Simulation summary

With HSE06, we obtain for a C dangling bond (backed by three Si) near the interface of SiO2 on the polar faces of 4H-SiC (model 3) (0.7 Å into the 4H-SiC from interface 2, the C face, (000-1), of 4H-SiC against SiO2, total charge 0, reaction: C• + H2 → C-H + H) (remark: one path at one site in one model; this method missed its lab check) an EIS relative to neutral DB + H2(g) of 0.15 eV, a ΔETS vs. DB⁰ + H2(g) of 0.44 eV, an EFS relative to neutral DB + H2(g) of 0.20 eV and an energy of the separated products relative to the separated reactants of 0.05 eV.
Calculations on an N dangling bond (backed by two Si) near the interface of Si3N4 on GaN(1-100) (3.4 Å into the amorphous Si3N4 from interface 2, total charge 0, reaction: N• + H2 → N-H + H) with LC-ωPBE (remark: one path at one site in one model; the released atom ends up bonded, not free; not checked against measurements) yield an EIS relative to neutral DB + H2(g) of 0.47 eV.